DFT results

r²SCAN+rVV10 gives SrNbO₃ [Imma, No. 74] (cell parameters taken from SrZrO₃) a density of states within about 0.2 eV of the Fermi energy of 0.280 states/eV per atom. DFT-r2SCAN gives RuCoAl2 [P4/mmm] a density of states within about 0.2 eV of the Fermi energy of 0.484 states/eV per atom and a mean magnitude of the group velocity on the Fermi surface of 4.452 10⁵ m/s. WC predicts that Na₄MgAu [I422, No. 97] has a density of states within about 0.2 eV of the Fermi energy of 0.389 states/eV per atom. optB88-vdW gives ZrTa₂C₃ [P-3m1, No. 164] (under uniaxial strain of +0.8% in the [0001] direction) a density of states within about 0.2 eV of the Fermi energy of 0.299 states/eV per atom. DFT-r2SCAN predicts that Mg2SnHgO4 [R3m] has a density of states within about 0.2 eV of the Fermi energy of 0.026 states/eV per atom. DFT-PBEsol predicts that ordered CuSe₀.₅Te₀.₅ [P-6m2, No. 187] (under uniaxial strain of +0.8% in the [0001] direction) has a density of states within about 0.2 eV of the Fermi energy of 0.543 states/eV per atom, a mean magnitude of the group velocity on the Fermi surface of 6.805 10⁵ m/s, a strain-induced change in total energy of 0.261 meV per atom and a σ (uniaxial, tension positive) of 0.498 GPa. DFT-PBE predicts that ordered LiFeP₀.₅As₀.₅ [P4mm, No. 99] (+1% isotropic strain within the (110) plane) has a density of states within about 0.2 eV of the Fermi energy of 0.564 states/eV per atom. GFN1-xTB (tight binding) predicts that a sheet of Ge has a density of states within about 0.2 eV of the Fermi energy of 0.112 states/eV per atom and an average in-plane Young's modulus Y2D of 48.59 N/m. rev-vdW-DF2 gives MoSnTe4 [P-6m2] (on the lattice of MoVTe4) a density of states within about 0.2 eV of the Fermi energy of 0.425 states/eV per atom. WC predicts that TaNbCN [R3m, No. 160] has a density of states within about 0.2 eV of the Fermi energy of 0.297 states/eV per atom and a mean magnitude of the group velocity on the Fermi surface of 7.853 10⁵ m/s. DFT-r2SCAN predicts that K₂Mg₃Ga₃ [R3m, No. 160] has a density of states within about 0.2 eV of the Fermi energy of 0.272 states/eV per atom. DFT (LDA) gives Ta6AgAl [Pm-3] a density of states within about 0.2 eV of the Fermi energy of 1.383 states/eV per atom. DFT (LDA) gives Fe₂CoPt₃Ni₂ [Pmm2, No. 25] (shear strain of +6.75% between the [001] and [010] directions) a density of states within about 0.2 eV of the Fermi energy of 0.822 states/eV per atom, a spin polarization near the Fermi level of -46.11 % and a largest atomic spin magnetic moment of 2.970 Bohr magnetons. PBE+rVV10L gives ZrVSi₂ [Pmc2₁, No. 26] (cell parameters taken from ZrTiSi₂) a density of states within about 0.2 eV of the Fermi energy of 0.696 states/eV per atom. DFT-PBE predicts that VWN₂ [P4/mmm, No. 123] has a density of states within about 0.2 eV of the Fermi energy of 0.730 states/eV per atom, a mean magnitude of the group velocity on the Fermi surface of 4.176 10⁵ m/s, a spin polarization near the Fermi level of 20.84 % and a largest atomic spin magnetic moment of 1.007 Bohr magnetons. DFT-PBEsol predicts that full-Heusler TaRu₂Al (cell parameters taken from MoRu₂Al) has a density of states within about 0.2 eV of the Fermi energy of 0.041 states/eV per atom, a G_VRH of 155.5 GPa, an isotropic Young's modulus in the Voigt–Reuss–Hill (VRH) scheme of 398.5 GPa, a second-order elastic constant C11 of 518.3 GPa, a second-order elastic constant C12 of 196.7 GPa and a second-order elastic constant C44 of 152.0 GPa.